ordered Ga0.5Al0.5P0.25Sb0.75 (#38) by DFT (PBEsol) => shear modulus (VRH average) 32.11 GPa, Hill-averaged Young's modulus 81.22 GPa, Poisson's ratio (Voigt–Reuss–Hill average) 0.265, Vickers hardness predicted by an empirical model 4.848 GPa, longitudinal sound velocity v_l (polycrystalline) 4.667 km s⁻¹, isotropic aggregate V_S 2.639 km s⁻¹
ZrNiB4 (#65) by PET-OMat-S (machine-learned potential) => shear modulus (VRH average) 149.7 GPa, Hill-averaged Young's modulus 370.1 GPa, Poisson's ratio (Voigt–Reuss–Hill average) 0.236, longitudinal sound velocity v_l (polycrystalline) 8.502 km s⁻¹, isotropic aggregate V_S 4.998 km s⁻¹, Debye temperature (elastic) 795.3 K
K2CdBr3Cl (#8) by DFT (PBEsol) => shear modulus (VRH average) 8.18 GPa, Hill-averaged Young's modulus 21.00 GPa, ω_max(Γ) of the simulation cell 217.0 cm⁻¹, enthalpy of mixing ΔH_mix from the C2/m end members K2CdBr4 and K2CdCl4 3.290 meV atom⁻¹, Poisson's ratio (Voigt–Reuss–Hill average) 0.284, longitudinal sound velocity v_l (polycrystalline) 2.740 km s⁻¹
Ca2MgPAs (#36) by PET-OMAD-S (machine-learned potential) => shear modulus (VRH average) 30.86 GPa, Hill-averaged Young's modulus 76.08 GPa, Poisson's ratio (Voigt–Reuss–Hill average) 0.233, longitudinal sound velocity v_l (polycrystalline) 5.506 km s⁻¹, isotropic aggregate V_S 3.250 km s⁻¹, Debye temperature (elastic) 372.1 K
ordered Hg0.25Zn0.75S0.25Te0.75 (#156) by MACE-MPA-0 (machine-learned potential) => shear modulus (VRH average) 16.43 GPa, Hill-averaged Young's modulus 43.77 GPa, second-order elastic constant C11 63.19 GPa, second-order elastic constant C12 36.22 GPa, second-order elastic constant C13 26.87 GPa, second-order elastic constant C33 86.38 GPa
CsKCd2OSe2 (#8) by MACE-MPA-0 (machine-learned potential) => shear modulus (VRH average) 9.79 GPa, Hill-averaged Young's modulus 24.44 GPa, ω_max(Γ) of the simulation cell 506.0 cm⁻¹, enthalpy of mixing ΔH_mix from the C2/m end members Cs2Cd2OSe2 and K2Cd2OSe2 4.871 meV atom⁻¹, Poisson's ratio (Voigt–Reuss–Hill average) 0.247, longitudinal sound velocity v_l (polycrystalline) 2.513 km s⁻¹
VMoF6 (#148) by MACE-MPA-0 (machine-learned potential) => shear modulus (VRH average) 29.34 GPa, Hill-averaged Young's modulus 72.00 GPa, second-order elastic constant C11 75.39 GPa, second-order elastic constant C12 7.63 GPa, second-order elastic constant C13 40.95 GPa, second-order elastic constant C33 87.70 GPa
Ta2W3Mn (#166) by MACE-MPA-0 (machine-learned potential) => shear modulus (VRH average) 90.49 GPa, Hill-averaged Young's modulus 244.3 GPa, second-order elastic constant C11 417.0 GPa, second-order elastic constant C12 222.8 GPa, second-order elastic constant C13 189.1 GPa, second-order elastic constant C33 404.4 GPa
InGa2AlSb4 (R3m) by DFT (LDA) => shear modulus (VRH average) 28.76 GPa, Hill-averaged Young's modulus 73.01 GPa, second-order elastic constant C11 94.09 GPa, second-order elastic constant C12 34.38 GPa, second-order elastic constant C13 28.41 GPa, second-order elastic constant C33 104.2 GPa
RuCu3Ni2 (#156) by PET-OMat-S (machine-learned potential) => shear modulus (VRH average) 68.40 GPa, Hill-averaged Young's modulus 182.3 GPa, second-order elastic constant C11 293.7 GPa, second-order elastic constant C12 156.0 GPa, second-order elastic constant C13 110.6 GPa, second-order elastic constant C33 298.2 GPa
MgBi2 (I4122) by DFT (PBEsol) => shear modulus (VRH average) 6.57 GPa, Hill-averaged Young's modulus 18.38 GPa, second-order elastic constant C11 33.84 GPa, second-order elastic constant C12 33.34 GPa, second-order elastic constant C13 22.35 GPa, second-order elastic constant C33 49.52 GPa
Cs3H2F (#164) by PET-MAD-S 1.6 (machine-learned potential) => shear modulus (VRH average) 8.42 GPa, Hill-averaged Young's modulus 20.72 GPa, second-order elastic constant C11 23.31 GPa, second-order elastic constant C12 6.01 GPa, second-order elastic constant C13 9.27 GPa, second-order elastic constant C33 19.56 GPa
Li3BiS4 (#121) by PET-MAD-S 1.6 (machine-learned potential) => shear modulus (VRH average) 13.08 GPa, Hill-averaged Young's modulus 34.31 GPa, second-order elastic constant C11 38.11 GPa, second-order elastic constant C12 25.81 GPa, second-order elastic constant C13 25.96 GPa, second-order elastic constant C33 42.03 GPa
LuWO4 (#65) by DFT (PBEsol) => shear modulus (VRH average) 74.70 GPa, Hill-averaged Young's modulus 199.4 GPa, Poisson's ratio (Voigt–Reuss–Hill average) 0.335, longitudinal sound velocity v_l (polycrystalline) 5.654 km s⁻¹, isotropic aggregate V_S 2.818 km s⁻¹, Debye temperature (elastic) 406.3 K
SrSnP2O8 (#12) by DFT (PBEsol) => shear modulus (VRH average) 43.62 GPa, Hill-averaged Young's modulus 108.0 GPa, Poisson's ratio (Voigt–Reuss–Hill average) 0.239, longitudinal sound velocity v_l (polycrystalline) 5.554 km s⁻¹, isotropic aggregate V_S 3.254 km s⁻¹
Nb3MoRu2 (#123) by PET-OMat-S (machine-learned potential) => shear modulus (VRH average) 71.30 GPa, Hill-averaged Young's modulus 192.9 GPa, second-order elastic constant C11 314.3 GPa, second-order elastic constant C12 180.9 GPa, second-order elastic constant C13 157.6 GPa, second-order elastic constant C33 348.4 GPa
Pt2Cu2AsPS4 (#8) by PET-MAD-S 1.6 (machine-learned potential) => shear modulus (VRH average) 40.20 GPa, Hill-averaged Young's modulus 107.3 GPa, ω_max(Γ) of the simulation cell 420.3 cm⁻¹, enthalpy of mixing ΔH_mix from the Cmc21 end members PtCuPS2 and PtCuAsS2 3.387 meV atom⁻¹, Poisson's ratio (Voigt–Reuss–Hill average) 0.335, longitudinal sound velocity v_l (polycrystalline) 4.719 km s⁻¹
Ba2NF (#166) by PET-OMAD-S (machine-learned potential) => shear modulus (VRH average) 20.82 GPa, Hill-averaged Young's modulus 53.89 GPa, second-order elastic constant C11 86.23 GPa, second-order elastic constant C12 27.65 GPa, second-order elastic constant C13 28.61 GPa, second-order elastic constant C33 57.18 GPa
SnSi2Ge2O9 (C2) by DFT (PBEsol) => shear modulus (VRH average) 39.96 GPa, Hill-averaged Young's modulus 106.6 GPa, ω_max(Γ) of the simulation cell 1059 cm⁻¹, enthalpy of mixing ΔH_mix from the C2 end members SnGe4O9 and SnSi4O9 -12.22 meV atom⁻¹, Poisson's ratio (Voigt–Reuss–Hill average) 0.334, longitudinal sound velocity v_l (polycrystalline) 5.902 km s⁻¹
B4PAsSb2 (Pmm2) by DFT (LDA) => shear modulus (VRH average) 114.1 GPa, Hill-averaged Young's modulus 264.6 GPa, Poisson's ratio (Voigt–Reuss–Hill average) 0.159, Vickers hardness predicted by an empirical model 17.23 GPa, longitudinal sound velocity v_l (polycrystalline) 7.138 km s⁻¹
Mo3Ni (#223) by PET-OMat-S (machine-learned potential) => shear modulus (VRH average) 84.99 GPa, Hill-averaged Young's modulus 227.8 GPa, second-order elastic constant C11 395.5 GPa, second-order elastic constant C12 159.4 GPa, second-order elastic constant C44 68.05 GPa, Poisson's ratio (Voigt–Reuss–Hill average) 0.341
CuAg3 (#187) by EAM (force field) => shear modulus (VRH average) 32.46 GPa, Hill-averaged Young's modulus 88.62 GPa, second-order elastic constant C11 163.3 GPa, second-order elastic constant C12 98.68 GPa, second-order elastic constant C13 74.47 GPa, second-order elastic constant C33 165.2 GPa
CaAgBi (F-43m) by DFT (PBEsol) => shear modulus (VRH average) 25.19 GPa, Hill-averaged Young's modulus 64.88 GPa, second-order elastic constant C11 77.36 GPa, second-order elastic constant C12 37.82 GPa, second-order elastic constant C44 29.62 GPa, Poisson's ratio (Voigt–Reuss–Hill average) 0.288
K2MgH3F (#71) by PET-MAD-S 1.6+D3(BJ) (machine-learned potential) => shear modulus (VRH average) 25.23 GPa, Hill-averaged Young's modulus 59.27 GPa, Poisson's ratio (Voigt–Reuss–Hill average) 0.174, longitudinal sound velocity v_l (polycrystalline) 5.709 km s⁻¹, isotropic aggregate V_S 3.585 km s⁻¹, Debye temperature (elastic) 476.0 K